Computed values

AlB2As3 [P-3m1] | PBE+D3 | density of electronic states g(E) within roughly 0.4 eV on either side of the Fermi level: 0.346 states/eV per atom
HfVN2 [P4/mmm], alternating spin-up and spin-down (110) planes | DFT (PBEsol) | density of electronic states g(E) within roughly 0.4 eV on either side of the Fermi level: 0.650 states/eV per atom | largest single-site spin moment (m_max): 1.109 μB | energy relative to the ferromagnetically initialized configuration: -11.91 meV per V atom
In2Ga3AlP6 [Cm], at p = 6 GPa | DFT (r2SCAN) (remark: doubtful: the average over energy may be far from the value at the Fermi level itself, and can even change the other way) | density of electronic states g(E) within roughly 0.4 eV on either side of the Fermi level: 0.242 states/eV per atom
W3Mo2CrN6 [C2/m], -1.2% biaxial strain in the (001) plane | r²SCAN+rVV10 | density of electronic states g(E) within roughly 0.4 eV on either side of the Fermi level: 0.493 states/eV per atom | spin polarization near EF: 4.92 % | largest single-site spin moment (m_max): 0.358 μB
Fe2Ta4S5Se5 [Cm], spins ferromagnetic | r²SCAN+rVV10 | density of electronic states g(E) within roughly 0.4 eV on either side of the Fermi level: 0.338 states/eV per atom | spin polarization near EF: -41.26 % | largest single-site spin moment (m_max): 2.079 μB
ZrNi7Si8 [Cmmm] | DFT (PBEsol) | density of electronic states g(E) within roughly 0.4 eV on either side of the Fermi level: 0.438 states/eV per atom
TiPt3SSe7 [Pm], under uniaxial strain of +2.4% in the [010] direction | DFT (PBE) | density of electronic states g(E) within roughly 0.4 eV on either side of the Fermi level: 0.234 states/eV per atom
cubic SrVO3, FM state | LAK | density of electronic states g(E) within roughly 0.4 eV on either side of the Fermi level: 0.311 states/eV per atom | spin polarization near EF: 97.01 %
AgCuO4 [Imma], under uniaxial strain of +1% in the [010] direction | DFT (PBE) | density of electronic states g(E) within roughly 0.4 eV on either side of the Fermi level: 0.713 states/eV per atom | spin polarization near EF: -2.78 % | largest single-site spin moment (m_max): 0.052 μB | strain-induced change in total energy: 0.410 meV atom⁻¹ | uniaxial stress (tension positive): 1.085 GPa
TaNb2Ru9 [Cmmm], (100) plane strained biaxially by +1.6%, remaining dimensions unchanged | DFT (PBEsol) | density of electronic states g(E) within roughly 0.4 eV on either side of the Fermi level: 1.167 states/eV per atom | strain-induced change in total energy: 14.76 meV atom⁻¹ | direction-averaged in-plane stress σip (positive for tension): 10.44 GPa
SnGeSi5C5 [Cm] | optB86b-vdW | density of electronic states g(E) within roughly 0.4 eV on either side of the Fermi level: 0.150 states/eV per atom
In2GaTe2S2 [Pm], under uniaxial strain of +1% in the [100] direction | DFT (r2SCAN) | density of electronic states g(E) within roughly 0.4 eV on either side of the Fermi level: 0.249 states/eV per atom
Mo3AlC2 MAX phase, (0001) plane strained biaxially by +2.4%, remaining dimensions unchanged | DFT (r2SCAN) | density of electronic states g(E) within roughly 0.4 eV on either side of the Fermi level: 0.722 states/eV per atom | strain-induced change in total energy: 22.11 meV atom⁻¹ | direction-averaged in-plane stress σip (positive for tension): 10.99 GPa
MgHgTe10 [C2/m], at p = 1 GPa | optB88-vdW | density of electronic states g(E) within roughly 0.4 eV on either side of the Fermi level: 0.341 states/eV per atom
Ta2NbN3 [Imm2], Imm2 ordering, 42% unlike pairs | DFT (PBE) | density of electronic states g(E) within roughly 0.4 eV on either side of the Fermi level: 0.076 states/eV per atom | relative energy taking the Imm2 atomic ordering with 50% unlike-species pairs as zero: -1.619 meV atom⁻¹
TaW3Si8 [C2/m] | DFT (PBE) | density of electronic states g(E) within roughly 0.4 eV on either side of the Fermi level: 0.210 states/eV per atom
NaNb4O5F [P4/mmm] | DFT (r2SCAN) | density of electronic states g(E) within roughly 0.4 eV on either side of the Fermi level: 0.202 states/eV per atom
Li12Bi4SO11 [Amm2] | PBE+D3(BJ) | density of electronic states g(E) within roughly 0.4 eV on either side of the Fermi level: 0.207 states/eV per atom
VSeTe [P-3m1], P-3m1 ordering, 25% unlike pairs | DFT (LDA) | density of electronic states g(E) within roughly 0.4 eV on either side of the Fermi level: 0.602 states/eV per atom | spin polarization near EF: -17.18 % | largest single-site spin moment (m_max): 0.968 μB | relative energy taking the P-6m2 atomic ordering with 30% unlike-species pairs as zero: -21.63 meV atom⁻¹
orthorhombic PtSi [Pnma] | PBE+SOC | density of electronic states g(E) within roughly 0.4 eV on either side of the Fermi level: 0.254 states/eV per atom
TiGeSi [P2] | r²SCAN+rVV10 | density of electronic states g(E) within roughly 0.4 eV on either side of the Fermi level: 0.340 states/eV per atom
HfVS4 [P-6m2], FM state | PBE+D3(BJ) | density of electronic states g(E) within roughly 0.4 eV on either side of the Fermi level: 0.340 states/eV per atom | spin polarization near EF: -18.89 % | largest single-site spin moment (m_max): 0.817 μB
PtSb2 [P-3m1] | LAK | density of electronic states g(E) within roughly 0.4 eV on either side of the Fermi level: 0.475 states/eV per atom
TiNiAl [Amm2] | SCAN | density of electronic states g(E) within roughly 0.4 eV on either side of the Fermi level: 0.706 states/eV per atom | spin polarization near EF: 20.09 % | largest single-site spin moment (m_max): 0.802 μB